With HISS, we obtain for Ga on the Al site (next to 4 Pt) in Pt2CuAl3 (P-4m2, tetragonal) (1/12 substitution) a density of states within about 0.4 eV of the Fermi level of 0.303 states/eV per atom.
Calculations on a neutral Au vacancy (8-fold site) in Sc4PtAu3 (Pmmm, orthorhombic) (32-atom supercell) with HSE06 yield a density of states within about 0.4 eV of the Fermi level of 0.505 states/eV per atom.
Calculations on Ti12Al6C5N (P-31m) with r2SCAN+rVV10 yield a density of states within about 0.4 eV of the Fermi level of 0.380 states/eV per atom.
With TM, we obtain for a neutral Mg vacancy (9-fold site) in Mg8Pd2Sn3 (Cmmm) (26-atom cell) a density of states within about 0.4 eV of the Fermi level of 0.365 states/eV per atom.
With OFR2, we obtain for Hf3ZrC3N (Cm, monoclinic) a density of states within about 0.4 eV of the Fermi level of 0.165 states/eV per atom.
Calculations on KEuSiS4 (P21/m, monoclinic) with r²SCAN yield a density of states within about 0.4 eV of the Fermi level of 0.423 states/eV per atom, a spin polarisation near the Fermi level of 70.02 % and a largest spin moment on one atom of 6.191 μB.
With HSE06, we obtain for WSi7GeC7 (Cm) (close pair) a density of states within about 0.4 eV of the Fermi level of 0.105 states/eV per atom.
With mBEEF, we obtain for Sn on the In site (next to 1 N) in In3AlN2As2 (Cm, monoclinic) (1/12 substitution) a density of states within about 0.4 eV of the Fermi level of 0.101 states/eV per atom.
Calculations on a neutral S vacancy (site 2 of 2) in BaHf4S8 (R-3m, rhombohedral) (26-atom supercell) with r2SCAN+SOC yield a density of states within about 0.4 eV of the Fermi level of 0.372 states/eV per atom.
Calculations on PtZn7 (Fm-3m) with HSE06 yield a density of states within about 0.4 eV of the Fermi level of 0.216 states/eV per atom.
With r²SCAN, we obtain for Y substituting for Th in ThCuAsO (P4/nmm) (1 in 8) a density of states within about 0.4 eV of the Fermi level of 0.122 states/eV per atom.
With PBEsol, we obtain for Ni on the Mn site (next to 1 Co, 8 Fe and 5 Mn) in MnFeCoPt (P4mm, tetragonal) (x_Ni = 16.7%) a density of states within about 0.4 eV of the Fermi level of 1.213 states/eV per atom, a spin polarisation near the Fermi level of -8.46 %, a net spin moment of the cell of 40.45 μB and a largest spin moment on one atom of 2.994 μB.
Calculations on Ru on the vanadium site in rutile vanadium(IV) oxide (P42/mnm, tetragonal) (x_Ru = 12.5%) with PBEsol yield a density of states within about 0.4 eV of the Fermi level of 0.516 states/eV per atom, a spin polarisation near the Fermi level of 54.06 %, a net spin moment of the cell of 4.471 μB and a largest spin moment on one atom of 0.697 μB.
With r²SCAN, we obtain for Ba7LaBi2Se4 (P1, triclinic) (middle impurity pair) a density of states within about 0.4 eV of the Fermi level of 0.691 states/eV per atom and an interaction energy of the pair (negative for attraction) of -0.109 eV.
With SOGGA11, we obtain for a neutral Si vacancy in Ge6SiC (R3m) (32-atom cell) a density of states within about 0.4 eV of the Fermi level of 0.158 states/eV per atom.
Calculations on Al on the Cd site in Ca5Cu2Cd (Fmmm, orthorhombic) (1/4 substitution) with PBEsol yield a density of states within about 0.4 eV of the Fermi level of 0.706 states/eV per atom.
Calculations on Ni5Al (Pmmn, orthorhombic) with HSEsol yield a density of states within about 0.4 eV of the Fermi level of 0.399 states/eV per atom, a spin polarisation near the Fermi level of -31.96 % and a largest spin moment on one atom of 0.783 μB.
Calculations on Ag on the Pd site (4-fold site) in Pd7BiAs2 (Fmmm, orthorhombic) (1/21 substitution) with r²SCAN (remark: doubtful: the cells may differ in a second way, such as a distortion that only some of them made, so their differences needn't come from the stated change) yield a density of states within about 0.4 eV of the Fermi level of 0.486 states/eV per atom.
With HSE06, we obtain for Re on the Ti site in Ti4Co7Ge6 (Im-3m, cubic) (1/8 substitution) a density of states within about 0.4 eV of the Fermi level of 0.440 states/eV per atom.
With OFR2, we obtain for Ir on the Nb site in A15 triniobium aluminide (1/24 substitution) a density of states within about 0.4 eV of the Fermi level of 1.124 states/eV per atom.
Calculations on Ca2Zn3Al (Cm, monoclinic) with r²SCAN yield a density of states within about 0.4 eV of the Fermi level of 0.442 states/eV per atom.
Calculations on In on the Al site (next to 8 Al and 4 Nb) in Ti2NbAl5 (I4/mmm, tetragonal) (1/25 substitution) with HSE06 yield a density of states within about 0.4 eV of the Fermi level of 0.417 states/eV per atom.
With PBEsol, we obtain for V5CrPd2 (P-4m2, tetragonal) a density of states within about 0.4 eV of the Fermi level of 1.324 states/eV per atom, a spin polarisation near the Fermi level of -3.02 %, a shear modulus (Hill average) of 86.39 GPa, a Young's modulus (Hill average) of 226.8 GPa, a highest zone-centre vibration of the computed cell of 281.9 cm⁻¹ and a largest spin moment on one atom of 1.169 μB.
With PBEsol, we obtain for In on the Ge site in Mg2Co2Ge (P4/mbm, tetragonal) (x_In = 25%) a density of states within about 0.4 eV of the Fermi level of 0.637 states/eV per atom, a net spin moment of the cell of 0.000 μB and a largest spin moment on one atom of 0.000 μB.
Calculations on a neutral Y interstitial in Y2TiPd9 (P4/mmm, tetragonal) (24-atom supercell) with optB86b-vdW (remark: doubtful: the cell's symmetry or starting geometry may have kept it from a lower structure) yield a density of states within about 0.4 eV of the Fermi level of 0.347 states/eV per atom.
With rVV10, we obtain for Sb on the Se site (site 2 of 5) in Nb2Mo2S3Se5 (P3m1, trigonal) (1/15 substitution) a density of states within about 0.4 eV of the Fermi level of 0.617 states/eV per atom.
Calculations on NbW3S2Se6 (Imm2, orthorhombic) with HSE06+D3(BJ) yield a density of states within about 0.4 eV of the Fermi level of 0.270 states/eV per atom.
With HSE06, we obtain for Sb on the Se site in Sc4SeTe5 (C2/m, monoclinic) (1/4 substitution) a density of states within about 0.4 eV of the Fermi level of 0.170 states/eV per atom.
Calculations on In on the Al site in SrPt3Al2 (P6/mmm, hexagonal) (1/12 substitution) with PBEsol yield a density of states within about 0.4 eV of the Fermi level of 0.308 states/eV per atom.
With r²SCAN, we obtain for CaFe2Ni3 (P6/mmm, hexagonal) a density of states within about 0.4 eV of the Fermi level of 0.516 states/eV per atom, a spin polarisation near the Fermi level of -49.24 % and a largest spin moment on one atom of 3.023 μB.
With r2SCAN+SOC, we obtain for Au on the Rh site in RuRhGa2 (P4/mmm, tetragonal) (1/8 substitution) a density of states within about 0.4 eV of the Fermi level of 0.302 states/eV per atom.
With r²SCAN, we obtain for Ag substituting for In in Ni3In (P63/mmc) (1 in 6) a density of states within about 0.4 eV of the Fermi level of 0.879 states/eV per atom, a spin polarisation near the Fermi level of -50.73 % and a largest spin moment on one atom of 0.414 μB.